Simulation summary

[WC] ordered Sn₀.₅Ge₀.₅ in P6₃mc, arsenic on the germanium site (As_Ge), 1 in 24: calculated HOMO-LUMO gap = 0.000 eV
[DFT-LDA] GaAl₂As₃ in Imm2, (100) surface plane, 6.1 Å film: EA = 5.02 eV
[DFT-LDA] CoNiSi2 in Pmm2: total magnetic moment per atom = 0.00 Bohr magnetons per atom
[DFT (PBEsol)] Mg₂ZnSiO₅ in Cmme (remark: doubtful: it includes the strain energy of another functional's geometry): formation energy per atom = -2.45 eV per atom
[DFT-LDA] reidite (ZrSiO₄), (001) surface plane, 5.2 Å film: EA = 3.58 eV
[DFT (PBEsol)] InN in F-43m, (110) surface, 5.3 Å film: calculated bandgap energy = 0.62 eV; vs measured: bulk InN (zincblende, F-43m): band gap 0.61 eV (direct)
[PET-OMat-S (machine-learned potential)] SnPb₃Se₂Te₂ in C2/m, (100) surface plane, 21.6 Å film: surface energy σ = 0.26 J m-2
[DFT (PBEsol)] ordered Ga₀.₅Al₀.₅P in P4̄m2, (100) surface plane, 13.6 Å film (remark: doubtful: it includes the strain energy of another functional's geometry): surface energy σ = 0.98 J m-2
[DFT (r2SCAN)] Al₅InP₂As₃Sb in Cm: excess enthalpy over a mechanical mixture of Cm In₆P₂As₃Sb and Cm Al₆P₂As₃Sb = 16.25 meV/atom
[DFT-LDA] K₂NaGaAs₂ in C2/c, mercury on the gallium site (Hg_Ga), 1 in 4 (remark: doubtful: it includes the strain energy of another functional's geometry): substitution energy E_sub = 1.21 eV
[DFT (PBE)] TaN in P6₃/mmc, oxygen on the nitrogen site (O_N), 1 in 18: D(E) averaged from about 0.4 eV below to about 0.4 eV above EF = 0.120 states/eV per atom
[DFT-LDA] ordered Mg₀.₅Zn₀.₅Br₁.₅Cl₀.₅ in P1̄: excess enthalpy over a mechanical mixture of C2/m MgZnCl₄ and C2/m MgZnBr₄ = 10.78 meV/atom